gallium vacancy near the interface of SiO₂ with the (1-100) surface of GaN, 3.4 Å into the GaN from interface 2, at a site bonded to 4 N by DFT-HSE06 (remark: one site in one model) => net spin magnetic moment in charge state -3 0.00 μB, minimum N–N distance across the vacancy (q = -3) 3.45 angstrom
V_N–H complex near the SiO₂/polar Al₀.₂₅Ga₀.₇₅N interface, 1.3 Å into the Al0.25Ga0.75N from interface 1, the metal face, (0001), of Al0.25Ga0.75N against SiO2 by DFT-HSE06 (remark: one site in one model; its depth differs with its charge) => net spin magnetic moment in charge state -2 0.00 μB, nearest-neighbour distance of the H atom (H–Al), q = -2 1.540 angstrom, atomic charge of H in the intrinsic atomic orbital basis, charge state -2 -0.16 e
N on O's site near the interface of amorphous HfO2 on amorphous InGaZn4O7, 0.8 Å into the amorphous InGaZn4O7 from interface 2, at a site bonded to 1 Hf + 1 In + 2 Zn by DFT-HSE06 (remark: one site in one model) => net spin magnetic moment in charge state +4 1 μB, nearest-neighbour distance of the N atom (N–O), q = +4 1.320 angstrom, atomic charge of N in the intrinsic atomic orbital basis, charge state +4 0.08 e, highest Hirshfeld atomic spin density, on N, q = +4 0.52 μB
O interstitial at SiO₂/4H-SiC interfaces on the two polar faces, 0.4 Å into the amorphous SiO2 from interface 2, the C face, (000-1), of 4H-SiC against SiO2, bonded to 1 C + 1 Si at charge +1, bonded to 3 Si at charge -2 by DFT-HSE06 (remark: one site in one model) => net spin magnetic moment in charge state -2 0.00 μB, nearest-neighbour distance of the O atom (O–Si), q = -2 1.718 angstrom, atomic charge of O in the intrinsic atomic orbital basis, charge state -2 -0.94 e